First-principles data

near-interface C interstitial in the nitrided SiO2/4H-SiC(11-20) stack, 0.9 Å into the 4H-SiC from interface 2, bonded to 1 O at charge +2, bonded to 1 N + 3 Si at charge -2; r2SCAN meta-GGA (remark: one site in one model; includes a wider rearrangement of the stack; the same calculation in HSE06 missed its lab check); effective correlation energy U (charge -1): 0.23 eV
N vacancy near the SiO2/polar-Al0.25Ga0.75N interfaces, 5.9 Å deep in Al0.25Ga0.75N from interface 2, the N-polar (000-1) face of Al0.25Ga0.75N in contact with SiO2, coordinated by 2 Al and 2 Ga; TASK (remark: one site in one model; the same calculation in HSE06 missed its lab check); effective correlation energy U (charge 0): 0.28 eV
interstitial oxygen near the SiO2-on-Si0.75Ge0.25(110) interface, Si0.75Ge0.25 strained to Si, Si0.75Ge0.25, 1.8 Å from interface 1, bonding to Si: 2 at charge 0, 2 at charge -2; TASK (remark: one site in one model; the same calculation in HSE06 missed its lab check); effective correlation energy U (charge -1): -1.29 eV